- Ba2Ir2GeSi in P4mm: r2SCAN+rVV10 maximum ρλ over the transport axes 70.5 ×10⁻¹⁶ Ω m²
- orthorhombic Ba<sub>2</sub>Co<sub>3</sub>N<sub>2</sub> in Cmce: DFT (r2SCAN) (remark: With all its spins parallel, the crystal lies 87 meV per spin above this order in r2SCAN, which is far more than in the model. So its spins don't follow the model, and none of these values can be relied on) Curie–Weiss θ -113 K
- hexagonal Ti<sub>3</sub>MnNi<sub>2</sub>Ga<sub>3</sub> in P-62m: DFT (r2SCAN) Curie temperature (Tc) 37 K, Curie–Weiss θ -13 K, magnon stiffness constant D 752 meV Å², exchange stiffness A 1.7 pJ/m
- trigonal LaScTeO<sub>6</sub> in P-31c: DFT (r2SCAN) m*<sub>pol</sub> (electron) 2.1 mₑ
- monoclinic VMoAu in C2/m: DFT (r2SCAN) quadrupole asymmetry parameter for molybdenum 0.53
- tetragonal MgFeRu<sub>2</sub>C in P4/mmm: r2SCAN + spin-orbit coupling MAE density -0.14 MJ/m³, magnetocrystalline energy -0.055 meV per magnetic atom
- NbAs (001) [I4<sub>1</sub>md] contact to SrGeO<sub>3</sub> (10-1) [C2/c]: r2SCAN+rVV10 with HSE06 band edges (remark: this method failed a lab check: a barrier's change between two metals on one substrate) Φ<sub>Bn</sub> 1.31 eV, Φ<sub>Bp</sub> 3.96 eV
- orthorhombic CsIrTeO<sub>6</sub> in Imma: DFT (r2SCAN) main component V<sub>zz</sub> of the EFG tensor at Ir -31.4 ×10²¹ V/m², quadrupole asymmetry parameter for iridium 0.36
- Sr4ZrN4 in P-1, holes: r2SCAN + spin-orbit coupling (remark: The undoped crystal's own electrons and holes change the coefficient by 10 μV/K or more up to 10¹⁸ per cm³ at 900 K, and the second set's often at heavier doping and lower temperature too. Those values hang on the gap, and on giving electrons and holes the same relaxation time. r2SCAN usually makes a gap too narrow. HSE06 gives these bands a gap of 1.76 eV) largest ratio of power factor to scattering time at 900 K 16 ×10¹⁰ W/(m K² s)
- tetragonal LaPtGe<sub>3</sub> in I4mm: DFT (r2SCAN) main component V<sub>zz</sub> of the EFG tensor at La -0.12 ×10²¹ V/m², unsigned quadrupole coupling constant (QCC) of La 0.582 MHz, position of the highest-frequency peak in the lanthanum NQR spectrum 0.125 MHz, main component V<sub>zz</sub> of the EFG tensor at Pt -6.38 ×10²¹ V/m², quadrupole asymmetry parameter for platinum 0.00
- orthorhombic La<sub>8</sub>Au<sub>2</sub>Al in Imm2: DFT (r2SCAN) elastic modulus 38.8 GPa, elastic anisotropy index Aᵁ 0.61
- RbOsHBr6 in P1, 189Os Mössbauer spectrum: r2SCAN+rVV10 Mössbauer quadrupole coupling of osmium 18.77 mm/s, main component V<sub>zz</sub> of the EFG tensor at Os 26.4 ×10²¹ V/m², quadrupole asymmetry parameter for osmium 0.69
- monoclinic Ca<sub>2</sub>RuOsO<sub>6</sub> in P2<sub>1</sub>/m: DFT (r2SCAN) quadrupole asymmetry parameter for ruthenium 0.37, main component V<sub>zz</sub> of the EFG tensor at Os 8.53 ×10²¹ V/m², quadrupole asymmetry parameter for osmium 0.63
- triclinic Cu<sub>2</sub>InAlSe<sub>3</sub>S in P1: GW (G0W0 from r2SCAN) calculated E<sub>gap</sub> 1.61 eV
- orthorhombic Mn<sub>2</sub>FeB<sub>2</sub> in Cmmm: r2SCAN + spin-orbit coupling orbital moment of Mn for a-axis magnetisation 0.012 μB, orbital moment of Fe for a-axis magnetisation 0.052 μB, local orbital moment on Mn for spin quantisation along the c axis 0.015 μB, local orbital moment on Fe for spin quantisation along the c axis 0.048 μB
- La6Ir2AuTe3 in C2/m: r2SCAN+rVV10 main component V<sub>zz</sub> of the EFG tensor at Ir -6.70 ×10²¹ V/m², quadrupole asymmetry parameter for iridium 0.45, unsigned quadrupole coupling constant (QCC) of Ir 132 MHz, position of the highest-frequency peak in the iridium NQR spectrum 68.3 MHz, main component V<sub>zz</sub> of the EFG tensor at Au 6.18 ×10²¹ V/m², quadrupole asymmetry parameter for gold 0.55
- Mg4CuAu2 in R-3m, 197Au Mössbauer spectrum: DFT (r2SCAN) QS(Au) 0.16 mm/s, main component V<sub>zz</sub> of the EFG tensor at Au 1.50 ×10²¹ V/m², quadrupole asymmetry parameter for gold 0.00
- orthorhombic Ni<sub>5</sub>Ir<sub>2</sub>Ga in Fmmm: r2SCAN + spin-orbit coupling MAE density 5.73 MJ/m³, magnetocrystalline energy 0.49 meV per magnetic atom, μ₀H_K 27 T, magnetic hardness parameter 4.99, upper bound on (BH)_max 58 kJ/m³
- tetragonal Hf<sub>3</sub>Mn<sub>2</sub>Ir in P4/mmm: DFT (r2SCAN) G 57.1 GPa, elastic modulus 155 GPa, elastic anisotropy index Aᵁ 0.49
- Ba2PbOsO6 in P-1, 189Os Mössbauer spectrum: DFT (r2SCAN) Mössbauer quadrupole coupling of osmium -8.88 mm/s, main component V<sub>zz</sub> of the EFG tensor at Os -12.5 ×10²¹ V/m², quadrupole asymmetry parameter for osmium 0.43
- ZrMn2BC in Cmcm: DFT (r2SCAN) Curie–Weiss θ -125 K
- trigonal KPbMnBr<sub>6</sub> in P-31c: r2SCAN+U+rVV10 shifted to the HSE06 gap photon energy at which the direct absorption coefficient reaches 10 μm⁻¹ 2.67 eV
- Ba4RhCl3 in P2/c: r2SCAN+rVV10 convex hull distance ΔE<sub>hull</sub> 41 meV atom⁻¹, E<sub>coh</sub> 4.08 eV atom⁻¹, crystal density 4.65 g/cc
- film of CoGe<sub>2</sub> (110) [Cmce] on CuGaSe<sub>2</sub> (101) [I-42d]: r2SCAN+rVV10 interface dipole -0.08 eV
- orthorhombic SrAuIn in Pnma: DFT (r2SCAN) unsigned quadrupole coupling constant (QCC) of Au 312 MHz, position of the highest-frequency peak in the gold NQR spectrum 156 MHz
- orthorhombic Sr<sub>2</sub>AuPaS<sub>5</sub> in Cmc2<sub>1</sub>, 197Au nuclear gamma resonance (NGR) spectrum: r2SCAN+rVV10 QS(Au) 4.01 mm/s, main component V<sub>zz</sub> of the EFG tensor at Au 35.8 ×10²¹ V/m², quadrupole asymmetry parameter for gold 0.59
- trigonal BaSb<sub>2</sub>O<sub>6</sub> in P-31m, Tb-on-Ba substitution (TbBa), defect formation energy minimized over growth conditions: r2SCAN with HSE06 band edges (remark: further charges may be stable) formation energy ΔE<sub>f</sub> with the Fermi level at the center of the bandgap 0.68 eV
- B11 TiAu in P4/nmm: r2SCANh E<sub>form</sub> -0.46 eV atom⁻¹
- HfAu2 in I4/mmm: DFT (r2SCAN) main component V<sub>zz</sub> of the EFG tensor at Hf -3.04 ×10²¹ V/m², unsigned quadrupole coupling constant (QCC) of Hf 247 MHz, position of the highest-frequency peak in the hafnium NQR spectrum 53.0 MHz, main component V<sub>zz</sub> of the EFG tensor at Au -4.45 ×10²¹ V/m², quadrupole asymmetry parameter for gold 0.00
- monoclinic (NO<sub>2</sub>)RhF<sub>6</sub> in P2/m: r2SCAN+rVV10 shifted to the HSE06 gap direct-transition absorption coefficient α(589 nm) 2.2 per μm
- MnRh3Zn3 in R-3m: r2SCAN + spin-orbit coupling local orbital moment on Mn for spin quantisation along the c axis 0.030 μB, orbital moment of Mn for a-axis magnetisation 0.017 μB
- cubic spinel ZnGa<sub>2</sub>O<sub>4</sub>, Mg-on-Ga substitution (MgGa), defect formation energy minimized over growth conditions: r2SCAN with HSE06 band edges (remark: further charges may be stable) formation energy ΔE<sub>f</sub> with the Fermi level at the center of the bandgap 0.62 eV